ScAl7N8 in Cm, Ru on Sc's site, an ordered alloy / hybrid DFT (HSE06) / zero phonon line (hole capture at charge 0) 3.09 eV / relaxation energy (hole capture at charge 0) 0.74 eV / mean phonon energy (hole capture at charge 0) 83 meV / lower bound on the Huang Rhys factor (hole capture at charge 0) 8.9 / classical barrier to nonradiative capture (hole capture at charge 0) 1.88 eV / emission peak if radiative (hole capture at charge 0) 2.35 eV
sinoite (disilicon dinitride oxide), W_{Si} / hybrid DFT (HSE06) / zero phonon line (electron capture at charge +1) 3.59 eV / relaxation energy (electron capture at charge +1) 0.95 eV / mean phonon energy (electron capture at charge +1) 111 meV / lower bound on the Huang Rhys factor (electron capture at charge +1) 8.6 / classical barrier to nonradiative capture (electron capture at charge +1) 1.84 eV / emission peak if radiative (electron capture at charge +1) 2.64 eV
indium gallium zinc oxide (ZnInGaO4) in No. 160, Re_{Zn} / r2SCAN with HSE06 band edges (remark: an unsure finite-size correction) / zero phonon line (electron capture at charge +4) 2.11 eV / relaxation energy (electron capture at charge +4) 0.91 eV / mean phonon energy (electron capture at charge +4) 82 meV / lower bound on the Huang Rhys factor (electron capture at charge +4) 11.1 / classical barrier to nonradiative capture (electron capture at charge +4) 0.40 eV / emission width at 300 K (electron capture at charge +4) 0.67 eV
alpha-Ga2O3 in R-3c, Au on Ga's site / r2SCAN with HSE06 band edges / zero phonon line (hole capture at charge 0) 2.46 eV / relaxation energy (hole capture at charge 0) 1.02 eV / mean phonon energy (hole capture at charge 0) 52 meV / lower bound on the Huang Rhys factor (hole capture at charge 0) 19.7 / classical barrier to nonradiative capture (hole capture at charge 0) 0.51 eV / emission width at 300 K (hole capture at charge 0) 0.62 eV
WO3 in P21/c, Ga on W's site / DD-RSH-CAM / zero phonon line (hole capture at charge +1) 1.97 eV / relaxation energy (hole capture at charge +1) 1.57 eV / mean phonon energy (hole capture at charge +1) 77 meV / lower bound on the Huang Rhys factor (hole capture at charge +1) 20.4 / classical barrier to nonradiative capture (hole capture at charge +1) 0.03 eV
zinc blende ZnS, As_{S} / DD-RSH-CAM (remark: this method missed its lab check on levels) / zero phonon line (electron capture at charge 0) 2.55 eV / relaxation energy (electron capture at charge 0) 0.53 eV / mean phonon energy (electron capture at charge 0) 30 meV / lower bound on the Huang Rhys factor (electron capture at charge 0) 17.8 / classical barrier to nonradiative capture (electron capture at charge 0) 1.93 eV / emission peak if radiative (electron capture at charge 0) 2.02 eV
hafnium oxide (HfO2) in No. 29, Bi_{Hf} / r2SCAN with HSE06 band edges (remark: this method missed its lab check on levels) / zero phonon line (electron capture at charge +1) 4.15 eV / relaxation energy (electron capture at charge +1) 1.02 eV / mean phonon energy (electron capture at charge +1) 75 meV / lower bound on the Huang Rhys factor (electron capture at charge +1) 13.6 / classical barrier to nonradiative capture (electron capture at charge +1) 2.39 eV / emission width at 300 K (electron capture at charge +1) 0.69 eV
α-aluminum fluoride in No. 167, C_{F} / DD-RSH-CAM / zero phonon line (hole capture at charge 0) 8.04 eV / relaxation energy (hole capture at charge 0) 3.04 eV / mean phonon energy (hole capture at charge 0) 50 meV / lower bound on the Huang Rhys factor (hole capture at charge 0) 60.3 / classical barrier to nonradiative capture (hole capture at charge 0) 2.05 eV / emission peak if radiative (hole capture at charge 0) 5.00 eV
beta-silicon nitride, La_{Si} / r2SCAN with HSE06 band edges (remark: this method missed its lab check on levels) / zero phonon line (electron capture at charge 0) 3.78 eV / relaxation energy (electron capture at charge 0) 0.92 eV / mean phonon energy (electron capture at charge 0) 96 meV / lower bound on the Huang Rhys factor (electron capture at charge 0) 9.6 / classical barrier to nonradiative capture (electron capture at charge 0) 2.21 eV / emission width at 300 K (electron capture at charge 0) 0.72 eV
B4C in Cm, interstitial Mo / hybrid DFT (HSE06) (remark: a lower state may be missing; a charge may not be stable; this method missed its lab check on levels) / zero phonon line (electron capture at charge +1) 2.36 eV / relaxation energy (electron capture at charge +1) 0.15 eV / mean phonon energy (electron capture at charge +1) 91 meV / lower bound on the Huang Rhys factor (electron capture at charge +1) 1.6 / classical barrier to nonradiative capture (electron capture at charge +1) 8.45 eV / emission peak if radiative (electron capture at charge +1) 2.22 eV
silicon carbodiimide nitride (Si2CN4) in No. 41, B_{C} / r2SCAN with HSE06 band edges + a polaron self-interaction correction (remark: this method missed its lab check on levels) / zero phonon line (electron capture at charge 0) 3.49 eV / relaxation energy (electron capture at charge 0) 0.63 eV / mean phonon energy (electron capture at charge 0) 107 meV / lower bound on the Huang Rhys factor (electron capture at charge 0) 5.9 / classical barrier to nonradiative capture (electron capture at charge 0) 3.21 eV / emission width at 300 K (electron capture at charge 0) 0.62 eV
magnesium aluminate spinel in No. 227, Co_{Mg} / hybrid DFT (HSE06) (remark: this method missed its lab check on levels) / zero phonon line (electron capture at charge +1) 5.26 eV / relaxation energy (electron capture at charge +1) 1.20 eV / mean phonon energy (electron capture at charge +1) 91 meV / lower bound on the Huang Rhys factor (electron capture at charge +1) 13.2 / classical barrier to nonradiative capture (electron capture at charge +1) 3.45 eV / emission peak if radiative (electron capture at charge +1) 4.07 eV
Al7InN8 in No. 8, Fe_{In}, an ordered alloy / r2SCAN with HSE06 band edges (remark: this method missed its lab check on levels) / zero phonon line (electron capture at charge +1) 3.64 eV / relaxation energy (electron capture at charge +1) 0.59 eV / mean phonon energy (electron capture at charge +1) 84 meV / lower bound on the Huang Rhys factor (electron capture at charge +1) 7.0 / classical barrier to nonradiative capture (electron capture at charge +1) 3.97 eV / emission width at 300 K (electron capture at charge +1) 0.54 eV
GeSi3 in No. 115, Au_{Ge}, an ordered alloy / r2SCAN with HSE06 band edges (remark: this method missed its lab check on levels) / zero phonon line (electron capture at charge +1) 0.60 eV / relaxation energy (electron capture at charge +1) 0.11 eV / mean phonon energy (electron capture at charge +1) 31 meV / lower bound on the Huang Rhys factor (electron capture at charge +1) 3.7 / classical barrier to nonradiative capture (electron capture at charge +1) 0.53 eV / emission width at 300 K (electron capture at charge +1) 0.19 eV
anatase TiO2 in I41/amd, interstitial Cr / hybrid DFT (HSE06) (remark: a lower state may be missing; this method missed its lab check on levels) / zero phonon line (hole capture at charge +3) 2.37 eV / relaxation energy (hole capture at charge +3) 1.43 eV / mean phonon energy (hole capture at charge +3) 69 meV / lower bound on the Huang Rhys factor (hole capture at charge +3) 20.8 / classical barrier to nonradiative capture (hole capture at charge +3) 0.15 eV / emission peak if radiative (hole capture at charge +3) 0.94 eV
cubic perovskite strontium titanate, Sb_{Ti} / DD-RSH-CAM (remark: this method missed its lab check on levels) / zero phonon line (hole capture at charge 0) 4.01 eV / relaxation energy (hole capture at charge 0) 0.99 eV / mean phonon energy (hole capture at charge 0) 96 meV / lower bound on the Huang Rhys factor (hole capture at charge 0) 10.2 / classical barrier to nonradiative capture (hole capture at charge 0) 2.31 eV / emission peak if radiative (hole capture at charge 0) 3.02 eV